According to DFT (LDA), an antiparallel-stacked HfS2 bilayer in the AbC AcB configuration (notation starts at the bottom, capitals mark anions, charge added by symmetric dual gating, carriers thermalized at 300 K, structure kept fixed) (remark: not checked against measurements) has a proportion of carriers residing in layer 1 from the bottom for a total sheet hole density of 3×10¹³ cm⁻² of 0.56, a proportion of carriers residing in layer 2 from the bottom for a total sheet hole density of 3×10¹³ cm⁻² of 0.44, a proportion of carriers residing in layer 1 from the bottom for a total sheet hole density of 1×10¹³ cm⁻² of 0.63, a proportion of carriers residing in layer 2 from the bottom for a total sheet hole density of 1×10¹³ cm⁻² of 0.37, a proportion of carriers residing in layer 1 from the bottom for a total sheet hole density of 0.3×10¹³ cm⁻² of 0.70 and a proportion of carriers residing in layer 2 from the bottom for a total sheet hole density of 0.3×10¹³ cm⁻² of 0.30.